Calculated properties

Ni2PtPdSi4 in Pm was studied in r2SCAN, where its density of states within about 0.2 eV of the Fermi level equals 0.248 states/eV per atom.